Task: estimate the r2SCAN shifted to the HSE06 gap result for BaNpO2(PO4)·H2O (space group P21/c).
Answer: refractive index along the b axis at 589 nm 1.67, refractive index at 589 nm normal to the ab plane 1.69 and refractive index n_a at 589 nm 1.84

Task: estimate the r2SCAN+rVV10 shifted to the HSE06 gap result for K3BP2 (space group C2/c, No. 15).
Answer: refractive index along the b axis at 589 nm 2.01, refractive index at 50° from [001] at a wavelength of 589 nm 2.01 and index of refraction at 589 nm along a principal axis tilted 29° from a 2.98

Task: estimate the r2SCAN+rVV10 shifted to the HSE06 gap result for C14H20N2O3S (space group P-1).
Answer: index of refraction at 589 nm along a principal axis tilted 32° from a 1.59, refractive index at 44° from [001] at a wavelength of 589 nm 1.71 and index of refraction at 21° to the b-axis for a wavelength of 589 nm 1.82

Q: What does r2SCAN shifted to the HSE06 gap give for Bi9Si6O26 (space group P1, No. 1)?
A: The refractive index n for 589 nm light polarised nearly normal to the b–c plane is 2.08, the index of refraction at 44° to the b-axis for a wavelength of 589 nm is 2.22 and the refractive index at 15° from [001] at a wavelength of 589 nm is 2.44.

Task: estimate the r2SCAN+U+rVV10 shifted to the HSE06 gap result for VCl3 (space group P-1, No. 2).
Answer: refractive index at 48° from [001] at a wavelength of 589 nm 1.90, index of refraction at 27° to the b-axis for a wavelength of 589 nm 2.09 and refractive index at 60° from [001] at a wavelength of 589 nm 2.11

Q: What does r2SCAN+rVV10 shifted to the HSE06 gap give for C12H8N2O4Pd (space group P21/c, No. 14)?
A: The index of refraction at 589 nm along a principal axis tilted 24° from a is 1.60, the refractive index at 25° from [001] at a wavelength of 589 nm is 2.09 and the refractive index along the b axis at 589 nm is 2.11.

Task: estimate the r2SCAN+rVV10 shifted to the HSE06 gap result for C6H8NNaO5 (space group Ima2, No. 46).
Answer: refractive index n_a at 589 nm 1.45, refractive index along the b axis at 589 nm 2.48 and index of refraction for c-polarized light (589 nm) 1.81

Q: What does r2SCAN+U+rVV10 shifted to the HSE06 gap give for CoAuF6 (space group P-1, No. 2)?
A: The index of refraction at 18° to the b-axis for a wavelength of 589 nm is 1.67, the refractive index at 13° from [001] at a wavelength of 589 nm is 1.84 and the index of refraction at 589 nm along a principal axis tilted 49° from a is 2.01.

Q: What does r2SCAN+rVV10 shifted to the HSE06 gap give for K3Na2SnBi3 (space group Ibca, No. 73)?
A: The refractive index n_a at 589 nm is 2.85, the refractive index along the b axis at 589 nm is 3.78 and the index of refraction for c-polarized light (589 nm) is 2.83.

Q: What does r2SCAN+rVV10 shifted to the HSE06 gap give for ScBr4 (space group C2/m, No. 12)?
A: The refractive index at 27° from [001] at a wavelength of 589 nm is 1.85, the refractive index along the b axis at 589 nm is 1.86 and the index of refraction at 589 nm along a principal axis tilted 17° from a is 2.00.

Q: What does r2SCAN shifted to the HSE06 gap give for Ra2UO3N (space group Immm, No. 71)?
A: The refractive index n_a at 589 nm is 2.29, the refractive index along the b axis at 589 nm is 2.07 and the index of refraction for c-polarized light (589 nm) is 2.10.

Task: estimate the r2SCAN+rVV10 shifted to the HSE06 gap result for Cs3Cu2Br5 (space group Pnma, No. 62).
Answer: refractive index n_a at 589 nm 1.78, refractive index along the b axis at 589 nm 1.81 and index of refraction for c-polarized light (589 nm) 1.81

Task: estimate the r2SCAN shifted to the HSE06 gap result for Sr6Pd5O15 (space group C2, No. 5).
Answer: refractive index at 39° from [001] at a wavelength of 589 nm 2.35, refractive index along the b axis at 589 nm 2.38 and index of refraction at 589 nm along a principal axis tilted 30° from a 2.65

Q: What does r2SCAN shifted to the HSE06 gap give for Rb3Pm2SmO6 (space group C2/m, No. 12)?
A: The refractive index at 589 nm normal to the ab plane is 1.83, the refractive index n_a at 589 nm is 1.91 and the refractive index along the b axis at 589 nm is 1.91.

Task: estimate the r2SCAN+rVV10 shifted to the HSE06 gap result for C12H11N5O2S (space group Pc).
Answer: refractive index at 15° from [001] at a wavelength of 589 nm 1.95, refractive index along the b axis at 589 nm 1.96 and index of refraction at 589 nm along a principal axis tilted 30° from a 2.31

Task: estimate the r2SCAN shifted to the HSE06 gap result for Tl3(HSeO4)(SeO4) (space group Cm, No. 8).
Answer: n (λ = 589 nm, E nearly ⊥ ab) 1.92, refractive index along the b axis at 589 nm 1.96 and index of refraction at 589 nm along a principal axis tilted 8° from a 1.98